DFT results

Calculations on Mg2Si5N8 (#31) with r2SCAN meta-GGA yield a net magnetic moment μ of 0.00 μB/atom.
Calculations on CuRu3O12 (R3c) with r2SCAN+U (remark: the magnetic order is undecided) yield a net magnetic moment μ of 0.06 μB/atom.